Simulation summary

We ran ωB97M-V//ωB97X-D3(BJ) on gaseous ZnHPh (name: hydrido(phenyl)zinc) and found that its C 2p share of the orbital emptied by vertical ionization is 98 % and its root-mean-square radius of the orbital emptied by vertical ionization is 1.8 Å. We ran ωB97M-V//ωB97X-D3(BJ) on gaseous AlH2Et (name: ethyldihydridoaluminium) and found that its C 2p share of the orbital emptied by vertical ionization is 56 %, its H 1s share of the orbital emptied by vertical ionization is 27 %, its Al 3p share of the orbital emptied by vertical ionization is 12 % and its root-mean-square radius of the orbital emptied by vertical ionization is 1.8 Å. When gaseous CuCp(CO) (name: carbonyl(cyclopentadienyl)copper) is calculated with ωB97M-V//ωB97X-D3(BJ), the C 2p share of the orbital emptied by vertical ionization is 86 %, the Cu 3d share of the orbital emptied by vertical ionization is 10 % and the root-mean-square radius of the orbital emptied by vertical ionization is 1.9 Å. When gaseous Nb(vinyl)Cl4 (name: tetrachloro(vinyl)niobium) is calculated with ωB97M-V//ωB97X-D3(BJ), the C 2p share of the orbital emptied by vertical ionization is 74 %, the Cl 3p share of the orbital emptied by vertical ionization is 18 %, the share of the orbital emptied by vertical ionization that lies outside the free atoms' occupied shells is 4 % and the root-mean-square radius of the orbital emptied by vertical ionization is 1.8 Å. We ran ωB97M-V//ωB97X-D3(BJ) on gaseous CClBrI (name: bromochloroiodomethyl radical) and found that its C 2p share of the orbital emptied by vertical ionization is 47 %, its I 5p share of the orbital emptied by vertical ionization is 17 %, its Br 4p share of the orbital emptied by vertical ionization is 15 %, its Cl 3p share of the orbital emptied by vertical ionization is 14 %, its share of the orbital emptied by vertical ionization that lies outside the free atoms' occupied shells is 4 % and its root-mean-square radius of the orbital emptied by vertical ionization is 1.9 Å. We ran ωB97M-V//ωB97X-D3(BJ) on gaseous SiEt4 (name: tetraethylsilane) and found that its C 2p share of the orbital emptied by vertical ionization is 65 %, its Si 3p share of the orbital emptied by vertical ionization is 16 %, its H 1s share of the orbital emptied by vertical ionization is 14 % and its root-mean-square radius of the orbital emptied by vertical ionization is 2.3 Å. We ran ωB97M-V//ωB97X-D3(BJ) on gaseous ZnEtBr (name: bromo(ethyl)zinc) and found that its C 2p share of the orbital emptied by vertical ionization is 57 %, its Br 4p share of the orbital emptied by vertical ionization is 19 %, its H 1s share of the orbital emptied by vertical ionization is 11 %, its Zn 4s share of the orbital emptied by vertical ionization is 7 %, its share of the orbital emptied by vertical ionization that lies outside the free atoms' occupied shells is 4 % and its root-mean-square radius of the orbital emptied by vertical ionization is 2.1 Å. When gaseous ZrCl3(OPh) (name: trichloro(phenoxo)zirconium) is calculated with ωB97M-V//ωB97X-D3(BJ), the C 2p share of the orbital emptied by vertical ionization is 81 %, the O 2p share of the orbital emptied by vertical ionization is 13 % and the root-mean-square radius of the orbital emptied by vertical ionization is 2.1 Å. When gaseous PdCp(NH2) (name: amido(cyclopentadienyl)palladium) is calculated with ωB97M-V//ωB97X-D3(BJ), the C 2p share of the orbital emptied by vertical ionization is 57 %, the Pd 4d share of the orbital emptied by vertical ionization is 37 % and the root-mean-square radius of the orbital emptied by vertical ionization is 1.9 Å. When gaseous Y(EtCp)3 (name: tris(ethylcyclopentadienyl)yttrium) is calculated with ωB97M-V//ωB97X-D3(BJ), the C 2p share of the orbital emptied by vertical ionization is 98 % and the root-mean-square radius of the orbital emptied by vertical ionization is 2.9 Å. When gaseous ZnMeCl (name: chloro(methyl)zinc) is calculated with ωB97M-V//ωB97X-D3(BJ), the C 2p share of the orbital emptied by vertical ionization is 63 %, the Cl 3p share of the orbital emptied by vertical ionization is 20 %, the Zn 4s share of the orbital emptied by vertical ionization is 8 %, the share of the orbital emptied by vertical ionization that lies outside the free atoms' occupied shells is 5 % and the root-mean-square radius of the orbital emptied by vertical ionization is 1.9 Å. When gaseous Ir(EtCp)2 (name: bis(ethylcyclopentadienyl)iridium) is calculated with ωB97M-V//ωB97X-D3(BJ), the C 2p share of the orbital emptied by vertical ionization is 50 %, the Ir 5d share of the orbital emptied by vertical ionization is 44 %, the Ir 6s share of the orbital emptied by vertical ionization is 5 % and the root-mean-square radius of the orbital emptied by vertical ionization is 2.2 Å. We ran ωB97M-V//ωB97X-D3(BJ) on gaseous RhCp(C2H4)2 (name: (cyclopentadienyl)bis(ethylene)rhodium) and found that its C 2p share of the orbital emptied by vertical ionization is 73 %, its Rh 4d share of the orbital emptied by vertical ionization is 23 % and its root-mean-square radius of the orbital emptied by vertical ionization is 2.1 Å. We ran ωB97M-V//ωB97X-D3(BJ) on gaseous GaMe2F (name: fluorodimethylgallium) and found that its C 2p share of the orbital emptied by vertical ionization is 72 %, its F 2p share of the orbital emptied by vertical ionization is 9 %, its Ga 4p share of the orbital emptied by vertical ionization is 7 %, its H 1s share of the orbital emptied by vertical ionization is 5 % and its root-mean-square radius of the orbital emptied by vertical ionization is 2.0 Å. When gaseous NbEtCl4 (name: tetrachloro(ethyl)niobium) is calculated with ωB97M-V//ωB97X-D3(BJ), the C 2p share of the orbital emptied by vertical ionization is 45 %, the Cl 3p share of the orbital emptied by vertical ionization is 22 %, the Nb 4d share of the orbital emptied by vertical ionization is 20 %, the H 1s share of the orbital emptied by vertical ionization is 9 % and the root-mean-square radius of the orbital emptied by vertical ionization is 2.0 Å. When gaseous ZnMe(OPh) (name: methyl(phenoxo)zinc) is calculated with ωB97M-V//ωB97X-D3(BJ), the C 2p share of the orbital emptied by vertical ionization is 73 %, the O 2p share of the orbital emptied by vertical ionization is 24 % and the root-mean-square radius of the orbital emptied by vertical ionization is 2.0 Å. When gaseous GaHEt2 (name: diethylhydridogallium) is calculated with ωB97M-V//ωB97X-D3(BJ), the C 2p share of the orbital emptied by vertical ionization is 70 %, the H 1s share of the orbital emptied by vertical ionization is 13 %, the Ga 4p share of the orbital emptied by vertical ionization is 11 % and the root-mean-square radius of the orbital emptied by vertical ionization is 2.1 Å. When gaseous GaF3(py) (name: trifluoro(pyridine)gallium) is calculated with ωB97M-V//ωB97X-D3(BJ), the C 2p share of the orbital emptied by vertical ionization is 97 % and the root-mean-square radius of the orbital emptied by vertical ionization is 1.7 Å. When gaseous SiH3(vinyl) (name: vinylsilane) is calculated with ωB97M-V//ωB97X-D3(BJ), the C 2p share of the orbital emptied by vertical ionization is 85 %, the H 1s share of the orbital emptied by vertical ionization is 11 % and the root-mean-square radius of the orbital emptied by vertical ionization is 1.6 Å. We ran ωB97M-V//ωB97X-D3(BJ) on gaseous InMe2(tBu) (name: (tert-butyl)dimethylindium) and found that its C 2p share of the orbital emptied by vertical ionization is 63 %, its H 1s share of the orbital emptied by vertical ionization is 16 %, its In 5p share of the orbital emptied by vertical ionization is 12 % and its root-mean-square radius of the orbital emptied by vertical ionization is 2.1 Å. When gaseous InH2Ph (name: dihydrido(phenyl)indium) is calculated with ωB97M-V//ωB97X-D3(BJ), the C 2p share of the orbital emptied by vertical ionization is 97 % and the root-mean-square radius of the orbital emptied by vertical ionization is 1.8 Å. When gaseous SiMe3(OCH2CF3) (name: trimethyl(2,2,2-trifluoroethoxy)silane) is calculated with ωB97M-V//ωB97X-D3(BJ), the C 2p share of the orbital emptied by vertical ionization is 45 %, the O 2p share of the orbital emptied by vertical ionization is 35 %, the H 1s share of the orbital emptied by vertical ionization is 6 %, the Si 3p share of the orbital emptied by vertical ionization is 5 % and the root-mean-square radius of the orbital emptied by vertical ionization is 2.0 Å. When gaseous MoMeF5 (name: pentafluoro(methyl)molybdenum) is calculated with ωB97M-V//ωB97X-D3(BJ), the C 2p share of the orbital emptied by vertical ionization is 44 %, the F 2p share of the orbital emptied by vertical ionization is 23 %, the Mo 4d share of the orbital emptied by vertical ionization is 23 %, the H 1s share of the orbital emptied by vertical ionization is 4 % and the root-mean-square radius of the orbital emptied by vertical ionization is 1.6 Å. When gaseous C2F3Cl (name: chlorotrifluoroethylene) is calculated with ωB97M-V//ωB97X-D3(BJ), the C 2p share of the orbital emptied by vertical ionization is 48 %, the F 2p share of the orbital emptied by vertical ionization is 24 %, the Cl 3p share of the orbital emptied by vertical ionization is 21 %, the share of the orbital emptied by vertical ionization that lies outside the free atoms' occupied shells is 7 % and the root-mean-square radius of the orbital emptied by vertical ionization is 1.6 Å.